Calculated properties

1. Re_3 cluster on the clean NiAl(110) surface, most stable 3D or vertical isomer: r²SCAN+rVV10 shortest intracluster Re–Re distance 2.26 Å, d_min(Ni_surf) 2.45 Å, cluster net charge from Bader analysis -0.59 e, μ_spin(cluster), Hirshfeld 2.1 Bohr magnetons, metal–support adhesion energy of the whole cluster, with the free cluster held in its adsorbed shape (positive if bound) 7.77 eV
2. 2H-MoSe2 (P63/mmc) with O on 6.25% of the Se sites (2.0×10²¹ cm⁻³), bulk layered crystal, periodic array of neutral dopants, at the undoped r2SCAN+rVV10 lattice, no spin-orbit coupling: LAK on r²SCAN+rVV10 geometries (remark: not checked against measurements) doping-induced energy shift of the bottom level of the split CB edge manifold 0.064 eV, spectral weight of the lowest level of the split conduction band edge 61 %, doping-induced shift of the second-lowest level of the split conduction band edge 0.122 eV, spectral weight carried by the second-lowest level arising from the conduction-band-edge splitting 9 %, doping-induced conduction band edge shift ΔEc for the third split level from the bottom 0.242 eV, third-lowest split CB-edge level spectral weight 17 %